Relaxed structures from a DFT study of these cases:
- a 2-atom W cluster on bare rutile TiO2(110)
- a single W adatom on bare rutile TiO2(110)
- a 3-atom W cluster on bare rutile TiO2(110)
- a 4-atom W cluster on bare rutile TiO2(110)
- a 5-atom W cluster on bare rutile TiO2(110)
- a 6-atom W cluster on bare rutile TiO2(110)

They can include metastable forms and reference structures, such as a clean host or a free molecule. Learned potentials proposed many of the starting structures, and made any amorphous part.

A slab (H12O78Ti36W5, net moment 2 μB), relaxed in r2SCAN+rVV10 with the first 54 atoms held:
131
Lattice="10.9719 0 0 3.3121 10.4601 0 0 0 28.6" pbc="T T F"
H 0.693 0.504 2
H 3.074 2.247 2
H 5.455 3.991 2
H 7.836 5.734 2
H 10.216 7.477 2
H 12.597 9.221 2
H 6.2 1.511 2.433
O 2.484 1.582 2.391
O 4.865 3.325 2.391
H 8.581 3.255 2.433
H 10.962 4.998 2.433
O 7.245 5.068 2.391
H 2.371 6.741 2.433
O 9.626 6.812 2.391
H 4.751 8.485 2.433
O 12.007 8.555 2.391
H 7.132 10.228 2.433
O 3.415 10.298 2.391
O 6.676 0.872 3.001
O 9.057 2.615 3.001
O 11.438 4.358 3.001
O 2.846 6.102 3.001
O 5.227 7.845 3.001
O 7.608 9.588 3.001
Ti 0 0 4.27
Ti 5.486 0 4.27
O 9.032 0.152 4.27
O 4.321 1.591 4.27
Ti 2.381 1.743 4.27
Ti 7.867 1.743 4.27
O 11.413 1.895 4.27
O 6.701 3.335 4.27
Ti 4.761 3.487 4.27
Ti 10.247 3.487 4.27
O 2.821 3.639 4.27
O 9.082 5.078 4.27
Ti 1.656 5.23 4.27
Ti 7.142 5.23 4.27
O 5.202 5.382 4.27
O 11.463 6.822 4.27
Ti 4.037 6.973 4.27
Ti 9.523 6.973 4.27
O 7.583 7.125 4.27
O 2.871 8.565 4.27
Ti 6.417 8.717 4.27
Ti 11.903 8.717 4.27
O 9.964 8.869 4.27
O 5.252 10.308 4.27
O 6.676 0.872 5.538
O 9.057 2.615 5.538
O 11.438 4.358 5.538
O 2.846 6.102 5.538
O 5.227 7.845 5.538
O 7.608 9.588 5.538
O 2.392 1.725 6.304
O 4.764 3.464 6.3
O 7.154 5.212 6.307
O 9.544 6.962 6.299
O 11.934 8.713 6.3
O 3.344 10.459 6.306
Ti 8.325 6.072 7.422
Ti 10.773 7.859 7.416
O 8.632 0.723 7.538
Ti 3.528 2.558 7.53
Ti 9.044 2.615 7.507
O 7.125 2.754 7.549
Ti 5.873 4.283 7.511
Ti 11.464 4.335 7.505
O 4.795 5.938 7.537
O 11.897 6.26 7.548
O 7.188 7.672 7.543
Ti 5.24 7.81 7.508
O 9.576 9.427 7.535
Ti 7.627 9.584 7.505
Ti 13.195 9.646 7.539
Ti 1.199 0.845 7.626
Ti 6.707 0.852 7.617
O 4.765 1.004 7.586
O 10.993 2.47 7.582
O 2.415 4.214 7.574
O 9.503 4.511 7.557
Ti 2.852 6.115 7.618
O 3.313 7.988 7.55
O 5.692 9.71 7.595
O 2.393 1.736 8.791
O 4.808 3.504 8.843
O 7.172 5.236 8.839
O 9.553 6.98 8.841
O 11.901 8.699 8.842
O 14.265 10.429 8.839
O 11.412 4.444 9.516
O 7.708 9.501 9.517
O 6.784 0.821 9.602
O 8.965 2.63 9.552
O 2.856 6.185 9.602
O 5.24 7.719 9.552
Ti 10.094 3.545 10.64
Ti 7.186 5.241 10.614
Ti 9.58 6.994 10.615
Ti 6.449 8.523 10.642
Ti 11.88 8.678 10.631
O 4.398 1.579 10.683
O 11.379 1.88 10.739
O 2.856 3.687 10.685
O 5.25 10.251 10.738
Ti 2.406 1.74 10.778
Ti 4.877 3.549 10.801
Ti 12.557 5.318 10.782
Ti 8.883 10.336 10.782
O 6.813 3.419 11.009
O 9.104 5.117 10.995
O 5.337 5.432 11.014
O 7.647 7.104 11.003
O 8.928 0.085 11.055
Ti 7.867 1.706 11.091
O 11.466 6.818 11.101
Ti 4.024 6.955 11.092
O 2.798 8.456 11.051
O 9.984 8.844 11.108
Ti 14.208 10.381 11.061
O 9.374 2.563 12.101
O 11.626 4.205 12.125
O 5.293 8.133 12.102
O 7.54 9.785 12.125
O 6.435 1.087 12.161
O 2.999 5.778 12.161
W 4.31 1.611 12.66
W 11.557 2.157 12.69
W 2.858 3.592 12.661
W 5.567 10.339 12.689
W 0.045 0.011 13.589

A slab (H12O78Ti36W5, net moment 2 μB), relaxed in r2SCAN+rVV10 with the first 54 atoms held:
131
Lattice="10.9719 0 0 3.3121 10.4601 0 0 0 28.6" pbc="T T F"
H 0.693 0.504 2
H 3.074 2.247 2
H 5.455 3.991 2
H 7.836 5.734 2
H 10.216 7.477 2
H 12.597 9.221 2
H 6.2 1.511 2.433
O 2.484 1.582 2.391
O 4.865 3.325 2.391
H 8.581 3.255 2.433
H 10.962 4.998 2.433
O 7.245 5.068 2.391
H 2.371 6.741 2.433
O 9.626 6.812 2.391
H 4.751 8.485 2.433
O 12.007 8.555 2.391
H 7.132 10.228 2.433
O 3.415 10.298 2.391
O 6.676 0.872 3.001
O 9.057 2.615 3.001
O 11.438 4.358 3.001
O 2.846 6.102 3.001
O 5.227 7.845 3.001
O 7.608 9.588 3.001
Ti 0 0 4.27
Ti 5.486 0 4.27
O 9.032 0.152 4.27
O 4.321 1.591 4.27
Ti 2.381 1.743 4.27
Ti 7.867 1.743 4.27
O 11.413 1.895 4.27
O 6.701 3.335 4.27
Ti 4.761 3.487 4.27
Ti 10.247 3.487 4.27
O 2.821 3.639 4.27
O 9.082 5.078 4.27
Ti 1.656 5.23 4.27
Ti 7.142 5.23 4.27
O 5.202 5.382 4.27
O 11.463 6.822 4.27
Ti 4.037 6.973 4.27
Ti 9.523 6.973 4.27
O 7.583 7.125 4.27
O 2.871 8.565 4.27
Ti 6.417 8.717 4.27
Ti 11.903 8.717 4.27
O 9.964 8.869 4.27
O 5.252 10.308 4.27
O 6.676 0.872 5.538
O 9.057 2.615 5.538
O 11.438 4.358 5.538
O 2.846 6.102 5.538
O 5.227 7.845 5.538
O 7.608 9.588 5.538
O 0.037 0 6.297
O 2.41 1.738 6.302
O 4.771 3.468 6.304
O 7.153 5.211 6.298
O 9.543 6.958 6.297
O 11.932 8.71 6.304
Ti 8.309 6.072 7.415
Ti 10.759 7.856 7.422
O 8.637 0.715 7.537
Ti 1.271 0.911 7.526
Ti 6.71 0.851 7.52
Ti 5.883 4.287 7.542
Ti 11.449 4.339 7.509
O 9.498 4.501 7.544
O 4.791 5.943 7.54
Ti 2.858 6.114 7.522
O 11.887 6.256 7.549
O 7.178 7.67 7.532
O 3.307 7.992 7.549
O 9.572 9.418 7.532
Ti 7.61 9.583 7.512
Ti 13.203 9.652 7.51
O 4.769 1 7.593
O 10.996 2.462 7.574
Ti 3.604 2.619 7.625
Ti 9.05 2.619 7.601
O 7.13 2.747 7.553
O 2.411 4.218 7.58
Ti 5.239 7.816 7.603
O 5.687 9.716 7.585
O 2.398 1.741 8.789
O 4.809 3.505 8.836
O 7.173 5.236 8.841
O 9.524 6.957 8.839
O 11.902 8.7 8.838
O 14.268 10.43 8.839
O 11.376 4.415 9.514
O 7.672 9.478 9.514
O 6.797 0.821 9.554
O 8.989 2.635 9.606
O 2.865 6.194 9.552
O 5.253 7.742 9.599
Ti 7.196 5.246 10.63
Ti 12.621 5.394 10.65
Ti 9.499 6.935 10.614
Ti 11.89 8.686 10.614
O 4.391 1.587 10.744
O 11.368 1.887 10.683
O 2.862 3.677 10.744
O 5.255 10.24 10.677
Ti 8.977 10.375 10.655
Ti 2.39 1.728 10.777
Ti 10.184 3.582 10.769
Ti 6.507 8.593 10.763
Ti 14.205 10.377 10.799
O 8.957 0.051 11.007
O 11.433 6.822 10.996
O 2.771 8.491 11.001
O 9.977 8.808 11.006
Ti 7.897 1.75 11.1
O 6.839 3.38 11.053
Ti 4.875 3.547 11.074
O 9.095 5.082 11.099
O 5.313 5.468 11.054
Ti 4.069 6.966 11.1
O 7.61 7.108 11.101
O 6.407 0.908 12.103
O 11.547 4.148 12.117
O 2.821 5.803 12.103
O 7.457 9.729 12.122
O 9.335 2.38 12.16
O 5.107 8.149 12.155
W 4.198 1.307 12.695
W 11.459 1.854 12.659
W 2.538 3.583 12.694
W 5.249 10.328 12.652
W 4.743 3.45 13.605

A slab (H12O78Ti36W5, net moment 2 μB), relaxed in r2SCAN+rVV10 with the first 54 atoms held:
131
Lattice="10.9719 0 0 3.3121 10.4601 0 0 0 28.6" pbc="T T F"
H 0.693 0.504 2
H 3.074 2.247 2
H 5.455 3.991 2
H 7.836 5.734 2
H 10.216 7.477 2
H 12.597 9.221 2
H 6.2 1.511 2.433
O 2.484 1.582 2.391
O 4.865 3.325 2.391
H 8.581 3.255 2.433
H 10.962 4.998 2.433
O 7.245 5.068 2.391
H 2.371 6.741 2.433
O 9.626 6.812 2.391
H 4.751 8.485 2.433
O 12.007 8.555 2.391
H 7.132 10.228 2.433
O 3.415 10.298 2.391
O 6.676 0.872 3.001
O 9.057 2.615 3.001
O 11.438 4.358 3.001
O 2.846 6.102 3.001
O 5.227 7.845 3.001
O 7.608 9.588 3.001
Ti 0 0 4.27
Ti 5.486 0 4.27
O 9.032 0.152 4.27
O 4.321 1.591 4.27
Ti 2.381 1.743 4.27
Ti 7.867 1.743 4.27
O 11.413 1.895 4.27
O 6.701 3.335 4.27
Ti 4.761 3.487 4.27
Ti 10.247 3.487 4.27
O 2.821 3.639 4.27
O 9.082 5.078 4.27
Ti 1.656 5.23 4.27
Ti 7.142 5.23 4.27
O 5.202 5.382 4.27
O 11.463 6.822 4.27
Ti 4.037 6.973 4.27
Ti 9.523 6.973 4.27
O 7.583 7.125 4.27
O 2.871 8.565 4.27
Ti 6.417 8.717 4.27
Ti 11.903 8.717 4.27
O 9.964 8.869 4.27
O 5.252 10.308 4.27
O 6.676 0.872 5.538
O 9.057 2.615 5.538
O 11.438 4.358 5.538
O 2.846 6.102 5.538
O 5.227 7.845 5.538
O 7.608 9.588 5.538
O 2.392 1.723 6.302
O 4.79 3.477 6.299
O 7.173 5.222 6.308
O 9.557 6.975 6.311
O 11.917 8.696 6.303
O 3.317 10.44 6.295
Ti 3.573 2.58 7.426
Ti 6.009 4.372 7.421
Ti 1.121 0.813 7.492
Ti 6.724 0.846 7.49
O 11.006 2.453 7.548
O 2.424 4.185 7.519
Ti 11.449 4.335 7.533
O 4.819 5.938 7.537
Ti 2.858 6.082 7.505
Ti 8.443 6.164 7.541
O 7.183 7.691 7.537
Ti 13.057 9.512 7.512
Ti 7.59 9.591 7.497
O 5.673 9.726 7.545
O 8.626 0.725 7.562
O 4.741 1.022 7.553
Ti 9.064 2.632 7.63
O 7.129 2.769 7.551
O 9.519 4.5 7.55
O 11.912 6.228 7.591
Ti 5.26 7.819 7.613
O 3.314 7.974 7.592
O 9.544 9.44 7.582
Ti 10.708 7.823 7.653
O 0.046 0.014 8.825
O 2.417 1.766 8.83
O 4.77 3.498 8.84
O 9.525 6.928 8.846
O 11.916 8.716 8.798
O 7.146 5.223 8.858
O 6.669 0.94 9.51
O 2.934 5.988 9.53
O 7.509 9.579 9.536
O 9.047 2.695 9.595
O 11.447 4.274 9.558
O 5.328 7.784 9.608
Ti 5.339 0.059 10.576
Ti 2.456 1.784 10.613
Ti 4.743 3.484 10.617
Ti 7.144 5.235 10.636
Ti 0.151 0.081 10.737
O 9.072 0.218 10.707
Ti 4.091 6.827 10.736
O 2.958 8.557 10.663
Ti 7.773 1.857 10.803
Ti 1.631 5.042 10.756
O 9.922 8.827 10.764
Ti 11.937 8.755 10.783
O 11.497 6.775 10.859
O 4.375 1.619 10.997
O 11.512 1.939 10.961
O 6.683 3.373 11.045
O 5.364 10.375 10.966
Ti 10.243 3.417 11.101
O 2.879 3.649 11.09
O 8.972 4.971 11.097
O 5.241 5.361 11.067
O 7.515 7.044 11.094
Ti 6.424 8.689 11.095
Ti 9.502 6.86 11.18
O 6.839 0.763 12.112
O 11.427 4.491 12.102
O 2.765 6.318 12.139
O 7.911 9.557 12.089
O 9.171 2.247 12.174
O 5.028 8.085 12.184
W 3 8.685 12.636
W 9.029 0.071 12.684
W 10.006 9.19 12.699
W 11.905 7.13 12.785
W 9.674 7.064 13.703

A slab (H12O78Ti36W5, net moment 2 μB), relaxed in r2SCAN+rVV10 with the first 54 atoms held:
131
Lattice="10.9719 0 0 3.3121 10.4601 0 0 0 28.6" pbc="T T F"
H 0.693 0.504 2
H 3.074 2.247 2
H 5.455 3.991 2
H 7.836 5.734 2
H 10.216 7.477 2
H 12.597 9.221 2
H 6.2 1.511 2.433
O 2.484 1.582 2.391
O 4.865 3.325 2.391
H 8.581 3.255 2.433
H 10.962 4.998 2.433
O 7.245 5.068 2.391
H 2.371 6.741 2.433
O 9.626 6.812 2.391
H 4.751 8.485 2.433
O 12.007 8.555 2.391
H 7.132 10.228 2.433
O 3.415 10.298 2.391
O 6.676 0.872 3.001
O 9.057 2.615 3.001
O 11.438 4.358 3.001
O 2.846 6.102 3.001
O 5.227 7.845 3.001
O 7.608 9.588 3.001
Ti 0 0 4.27
Ti 5.486 0 4.27
O 9.032 0.152 4.27
O 4.321 1.591 4.27
Ti 2.381 1.743 4.27
Ti 7.867 1.743 4.27
O 11.413 1.895 4.27
O 6.701 3.335 4.27
Ti 4.761 3.487 4.27
Ti 10.247 3.487 4.27
O 2.821 3.639 4.27
O 9.082 5.078 4.27
Ti 1.656 5.23 4.27
Ti 7.142 5.23 4.27
O 5.202 5.382 4.27
O 11.463 6.822 4.27
Ti 4.037 6.973 4.27
Ti 9.523 6.973 4.27
O 7.583 7.125 4.27
O 2.871 8.565 4.27
Ti 6.417 8.717 4.27
Ti 11.903 8.717 4.27
O 9.964 8.869 4.27
O 5.252 10.308 4.27
O 6.676 0.872 5.538
O 9.057 2.615 5.538
O 11.438 4.358 5.538
O 2.846 6.102 5.538
O 5.227 7.845 5.538
O 7.608 9.588 5.538
O 2.409 1.736 6.302
O 4.794 3.487 6.304
O 7.157 5.21 6.301
O 9.53 6.953 6.293
O 11.915 8.695 6.299
O 3.34 10.45 6.295
Ti 1.245 0.887 7.418
Ti 13.091 9.556 7.425
O 8.634 0.699 7.525
Ti 6.692 0.841 7.54
O 11.026 2.452 7.538
Ti 9.071 2.605 7.512
Ti 3.682 2.675 7.536
O 2.422 4.205 7.536
Ti 8.29 6.039 7.516
Ti 2.838 6.101 7.505
Ti 5.266 7.824 7.495
Ti 10.645 7.78 7.496
O 9.556 9.426 7.549
O 5.681 9.742 7.55
O 4.759 1.013 7.553
O 7.147 2.741 7.595
Ti 5.955 4.331 7.64
Ti 11.47 4.339 7.594
O 9.525 4.488 7.591
O 4.784 5.953 7.579
O 11.886 6.239 7.55
O 7.177 7.698 7.564
O 3.293 7.994 7.552
Ti 7.615 9.607 7.619
O 0.008 0.006 8.835
O 2.385 1.734 8.849
O 4.763 3.442 8.837
O 7.152 5.229 8.792
O 9.568 6.985 8.823
O 11.94 8.736 8.829
O 9.149 2.504 9.528
O 2.756 6.104 9.546
O 5.216 7.919 9.509
O 6.689 0.783 9.562
O 11.539 4.296 9.601
O 7.598 9.67 9.594
Ti 2.383 1.742 10.627
Ti 3.905 7.045 10.59
Ti 11.98 8.759 10.612
Ti 14.269 10.452 10.613
Ti 7.867 1.569 10.739
Ti 10.334 3.362 10.726
O 9.165 5.066 10.656
O 7.62 7.189 10.7
O 6.729 3.287 10.828
O 5.157 5.343 10.759
Ti 7.17 5.261 10.78
Ti 9.672 7.048 10.751
Ti 6.348 8.838 10.796
O 11.572 6.886 10.968
O 2.919 8.591 11.012
O 10.065 8.913 10.971
O 5.236 10.342 11.041
O 9.089 0.16 11.085
O 4.211 1.484 11.083
O 11.451 1.868 11.057
O 2.747 3.553 11.081
Ti 1.68 5.216 11.105
Ti 8.812 10.409 11.102
Ti 4.734 3.381 11.158
O 6.673 1.039 12.101
O 8.97 2.824 12.133
O 3.14 6.055 12.095
O 5.384 7.721 12.103
O 11.233 4.579 12.165
O 7.722 9.233 12.165
W 9.186 5.173 12.627
W 5.261 5.686 12.699
W 7.582 7.041 12.676
W 7.122 3.592 12.762
W 4.891 3.554 13.68

A slab (H12O78Ti36W5, net moment 1.4 μB), relaxed in r2SCAN+rVV10 with the first 54 atoms held:
131
Lattice="10.9719 0 0 3.3121 10.4601 0 0 0 28.6" pbc="T T F"
H 0.693 0.504 2
H 3.074 2.247 2
H 5.455 3.991 2
H 7.836 5.734 2
H 10.216 7.477 2
H 12.597 9.221 2
H 6.2 1.511 2.433
O 2.484 1.582 2.391
O 4.865 3.325 2.391
H 8.581 3.255 2.433
H 10.962 4.998 2.433
O 7.245 5.068 2.391
H 2.371 6.741 2.433
O 9.626 6.812 2.391
H 4.751 8.485 2.433
O 12.007 8.555 2.391
H 7.132 10.228 2.433
O 3.415 10.298 2.391
O 6.676 0.872 3.001
O 9.057 2.615 3.001
O 11.438 4.358 3.001
O 2.846 6.102 3.001
O 5.227 7.845 3.001
O 7.608 9.588 3.001
Ti 0 0 4.27
Ti 5.486 0 4.27
O 9.032 0.152 4.27
O 4.321 1.591 4.27
Ti 2.381 1.743 4.27
Ti 7.867 1.743 4.27
O 11.413 1.895 4.27
O 6.701 3.335 4.27
Ti 4.761 3.487 4.27
Ti 10.247 3.487 4.27
O 2.821 3.639 4.27
O 9.082 5.078 4.27
Ti 1.656 5.23 4.27
Ti 7.142 5.23 4.27
O 5.202 5.382 4.27
O 11.463 6.822 4.27
Ti 4.037 6.973 4.27
Ti 9.523 6.973 4.27
O 7.583 7.125 4.27
O 2.871 8.565 4.27
Ti 6.417 8.717 4.27
Ti 11.903 8.717 4.27
O 9.964 8.869 4.27
O 5.252 10.308 4.27
O 6.676 0.872 5.538
O 9.057 2.615 5.538
O 11.438 4.358 5.538
O 2.846 6.102 5.538
O 5.227 7.845 5.538
O 7.608 9.588 5.538
O 0.035 0 6.291
O 2.408 1.739 6.295
O 4.773 3.47 6.296
O 7.154 5.213 6.29
O 9.543 6.961 6.29
O 11.929 8.71 6.297
Ti 8.309 6.07 7.418
Ti 10.756 7.854 7.424
O 8.64 0.711 7.537
Ti 1.27 0.911 7.529
Ti 6.71 0.853 7.522
Ti 5.884 4.288 7.541
Ti 11.447 4.34 7.511
O 9.495 4.505 7.545
O 4.793 5.939 7.542
Ti 2.859 6.113 7.523
O 11.885 6.262 7.549
O 7.18 7.666 7.53
O 9.576 9.415 7.533
Ti 7.611 9.581 7.513
Ti 13.202 9.651 7.506
O 4.766 1.003 7.595
O 11.001 2.46 7.575
Ti 3.604 2.619 7.621
Ti 9.05 2.616 7.607
O 7.127 2.751 7.556
O 2.414 4.215 7.58
Ti 5.238 7.816 7.607
O 3.306 7.997 7.551
O 5.685 9.721 7.588
O 2.4 1.741 8.787
O 4.809 3.503 8.833
O 7.176 5.238 8.838
O 9.523 6.957 8.836
O 11.902 8.699 8.836
O 14.269 10.431 8.837
O 11.374 4.421 9.516
O 7.673 9.476 9.516
O 6.794 0.825 9.557
O 8.986 2.64 9.606
O 2.861 6.196 9.558
O 5.253 7.74 9.604
Ti 7.202 5.253 10.631
Ti 9.495 6.932 10.615
Ti 11.89 8.687 10.61
O 4.391 1.588 10.742
O 11.369 1.888 10.68
O 2.862 3.678 10.743
Ti 12.618 5.397 10.653
O 5.254 10.239 10.676
Ti 8.977 10.373 10.655
Ti 2.391 1.73 10.776
Ti 10.184 3.579 10.768
Ti 6.508 8.598 10.766
Ti 14.204 10.378 10.796
O 8.959 0.049 11.004
O 11.434 6.827 11
O 2.773 8.496 10.998
O 9.982 8.811 11.006
Ti 7.892 1.755 11.099
O 6.838 3.384 11.054
Ti 4.872 3.544 11.071
O 9.094 5.079 11.106
O 5.311 5.467 11.058
Ti 4.074 6.961 11.101
O 7.609 7.107 11.111
O 6.404 0.911 12.105
O 11.549 4.149 12.119
O 2.822 5.803 12.106
O 7.459 9.729 12.121
O 9.331 2.378 12.159
O 5.104 8.148 12.158
W 4.201 1.308 12.694
W 11.459 1.856 12.655
W 2.539 3.586 12.694
W 5.248 10.33 12.652
W 4.746 3.452 13.6

A slab (H12O78Ti36W5, net moment 1.4 μB), relaxed in r2SCAN+rVV10 with the first 54 atoms held:
131
Lattice="10.9719 0 0 3.3121 10.4601 0 0 0 28.6" pbc="T T F"
H 0.693 0.504 2
H 3.074 2.247 2
H 5.455 3.991 2
H 7.836 5.734 2
H 10.216 7.477 2
H 12.597 9.221 2
H 6.2 1.511 2.433
O 2.484 1.582 2.391
O 4.865 3.325 2.391
H 8.581 3.255 2.433
H 10.962 4.998 2.433
O 7.245 5.068 2.391
H 2.371 6.741 2.433
O 9.626 6.812 2.391
H 4.751 8.485 2.433
O 12.007 8.555 2.391
H 7.132 10.228 2.433
O 3.415 10.298 2.391
O 6.676 0.872 3.001
O 9.057 2.615 3.001
O 11.438 4.358 3.001
O 2.846 6.102 3.001
O 5.227 7.845 3.001
O 7.608 9.588 3.001
Ti 0 0 4.27
Ti 5.486 0 4.27
O 9.032 0.152 4.27
O 4.321 1.591 4.27
Ti 2.381 1.743 4.27
Ti 7.867 1.743 4.27
O 11.413 1.895 4.27
O 6.701 3.335 4.27
Ti 4.761 3.487 4.27
Ti 10.247 3.487 4.27
O 2.821 3.639 4.27
O 9.082 5.078 4.27
Ti 1.656 5.23 4.27
Ti 7.142 5.23 4.27
O 5.202 5.382 4.27
O 11.463 6.822 4.27
Ti 4.037 6.973 4.27
Ti 9.523 6.973 4.27
O 7.583 7.125 4.27
O 2.871 8.565 4.27
Ti 6.417 8.717 4.27
Ti 11.903 8.717 4.27
O 9.964 8.869 4.27
O 5.252 10.308 4.27
O 6.676 0.872 5.538
O 9.057 2.615 5.538
O 11.438 4.358 5.538
O 2.846 6.102 5.538
O 5.227 7.845 5.538
O 7.608 9.588 5.538
O 2.405 1.735 6.294
O 4.796 3.487 6.295
O 7.156 5.213 6.297
O 9.532 6.955 6.292
O 11.916 8.698 6.295
O 3.335 10.449 6.291
Ti 1.24 0.888 7.418
Ti 13.082 9.559 7.426
O 8.637 0.696 7.53
Ti 6.685 0.85 7.515
O 11.028 2.447 7.534
Ti 9.078 2.611 7.51
Ti 3.681 2.673 7.527
O 2.425 4.202 7.537
Ti 8.293 6.05 7.524
Ti 2.843 6.096 7.515
O 11.883 6.241 7.549
Ti 5.251 7.845 7.509
Ti 10.644 7.777 7.51
O 3.291 7.999 7.546
O 9.558 9.42 7.541
O 5.681 9.749 7.548
O 4.758 1.018 7.551
O 7.14 2.741 7.598
Ti 5.956 4.347 7.631
Ti 11.47 4.348 7.613
O 9.524 4.494 7.586
O 4.787 5.951 7.585
O 7.179 7.696 7.571
Ti 7.626 9.595 7.636
O 2.383 1.729 8.844
O 4.745 3.454 8.832
O 7.158 5.228 8.789
O 9.568 6.991 8.836
O 11.94 8.73 8.833
O 3.327 10.458 8.835
O 9.157 2.526 9.521
O 2.756 6.109 9.549
O 5.206 7.93 9.519
O 6.683 0.749 9.554
O 11.542 4.306 9.607
O 7.614 9.666 9.606
Ti 7.886 1.565 10.646
Ti 2.382 1.725 10.62
Ti 3.897 7.026 10.625
Ti 11.98 8.753 10.62
Ti 14.275 10.437 10.613
O 6.71 3.281 10.748
O 9.167 5.067 10.679
O 5.171 5.364 10.741
O 7.621 7.181 10.695
Ti 10.345 3.359 10.773
Ti 7.177 5.238 10.779
Ti 9.661 7.046 10.783
Ti 6.345 8.821 10.797
O 11.569 6.883 10.99
O 2.916 8.584 11.04
O 10.073 8.919 10.996
O 9.083 0.16 11.057
O 4.22 1.491 11.06
O 11.456 1.856 11.057
Ti 4.707 3.411 11.083
O 2.727 3.546 11.065
Ti 1.656 5.213 11.098
O 5.245 10.333 11.051
Ti 8.809 10.428 11.103
O 6.709 1.144 12.097
O 8.995 2.819 12.131
O 3.154 6.03 12.095
O 5.412 7.7 12.123
O 11.21 4.562 12.164
O 7.743 9.268 12.167
W 7.044 3.405 12.7
W 9.097 5.108 12.654
W 5.337 5.653 12.694
W 7.616 7.069 12.669
W 4.83 3.507 13.607

A slab (H12O78Ti36W5, net moment 1 μB), relaxed in r2SCAN+rVV10 with the first 54 atoms held:
131
Lattice="10.9719 0 0 3.3121 10.4601 0 0 0 28.6" pbc="T T F"
H 0.693 0.504 2
H 3.074 2.247 2
H 5.455 3.991 2
H 7.836 5.734 2
H 10.216 7.477 2
H 12.597 9.221 2
H 6.2 1.511 2.433
O 2.484 1.582 2.391
O 4.865 3.325 2.391
H 8.581 3.255 2.433
H 10.962 4.998 2.433
O 7.245 5.068 2.391
H 2.371 6.741 2.433
O 9.626 6.812 2.391
H 4.751 8.485 2.433
O 12.007 8.555 2.391
H 7.132 10.228 2.433
O 3.415 10.298 2.391
O 6.676 0.872 3.001
O 9.057 2.615 3.001
O 11.438 4.358 3.001
O 2.846 6.102 3.001
O 5.227 7.845 3.001
O 7.608 9.588 3.001
Ti 0 0 4.27
Ti 5.486 0 4.27
O 9.032 0.152 4.27
O 4.321 1.591 4.27
Ti 2.381 1.743 4.27
Ti 7.867 1.743 4.27
O 11.413 1.895 4.27
O 6.701 3.335 4.27
Ti 4.761 3.487 4.27
Ti 10.247 3.487 4.27
O 2.821 3.639 4.27
O 9.082 5.078 4.27
Ti 1.656 5.23 4.27
Ti 7.142 5.23 4.27
O 5.202 5.382 4.27
O 11.463 6.822 4.27
Ti 4.037 6.973 4.27
Ti 9.523 6.973 4.27
O 7.583 7.125 4.27
O 2.871 8.565 4.27
Ti 6.417 8.717 4.27
Ti 11.903 8.717 4.27
O 9.964 8.869 4.27
O 5.252 10.308 4.27
O 6.676 0.872 5.538
O 9.057 2.615 5.538
O 11.438 4.358 5.538
O 2.846 6.102 5.538
O 5.227 7.845 5.538
O 7.608 9.588 5.538
O 2.4 1.732 6.301
O 4.79 3.483 6.303
O 7.167 5.223 6.299
O 9.544 6.964 6.297
O 11.913 8.699 6.3
O 3.324 10.444 6.307
Ti 1.192 0.853 7.445
Ti 3.612 2.626 7.447
O 8.626 0.7 7.545
O 4.748 1.035 7.537
O 11.015 2.432 7.527
O 2.438 4.189 7.524
Ti 11.452 4.348 7.515
Ti 6.026 4.394 7.49
O 4.812 5.942 7.545
Ti 8.38 6.116 7.543
Ti 13.048 9.536 7.482
Ti 7.619 9.581 7.515
O 5.662 9.742 7.54
Ti 6.69 0.88 7.574
Ti 9.07 2.59 7.583
O 7.136 2.77 7.558
O 9.51 4.489 7.582
Ti 2.875 6.09 7.574
O 11.905 6.243 7.587
O 7.169 7.686 7.57
Ti 5.225 7.841 7.583
Ti 10.7 7.817 7.563
O 3.289 7.988 7.558
O 9.564 9.44 7.574
O 7.13 5.205 8.845
O 9.534 6.965 8.784
O 11.944 8.729 8.849
O 0.028 0.004 8.861
O 2.4 1.741 8.854
O 4.756 3.466 8.854
O 11.528 4.241 9.488
O 7.547 9.677 9.489
O 6.683 0.96 9.585
O 9.091 2.507 9.586
O 2.955 6.049 9.584
O 5.157 7.878 9.587
Ti 0.042 0.01 10.637
Ti 2.43 1.759 10.644
Ti 4.721 3.436 10.649
Ti 5.467 0.104 10.707
Ti 10.31 3.348 10.723
O 9.064 5.016 10.717
Ti 7.047 5.138 10.746
Ti 1.77 5.152 10.707
O 11.533 6.821 10.708
O 7.539 7.097 10.72
Ti 6.325 8.79 10.724
O 10.005 8.907 10.71
Ti 9.531 6.958 10.765
Ti 12.012 8.774 10.763
O 9.141 0.18 11.038
O 6.646 3.281 11.033
O 5.156 5.317 11.038
O 2.953 8.631 11.032
O 5.258 10.331 11.046
O 4.318 1.569 11.097
Ti 7.875 1.741 11.15
O 11.457 1.866 11.051
O 2.82 3.615 11.102
Ti 4.059 6.953 11.149
O 11.277 4.577 12.039
O 7.788 9.341 12.039
O 6.764 0.573 12.149
O 2.609 6.249 12.148
O 9.019 2.886 12.154
O 5.494 7.7 12.155
W 9.27 5.13 12.741
W 11.362 6.655 12.737
W 7.712 7.261 12.743
W 9.796 8.794 12.738
W 9.539 6.961 14.403
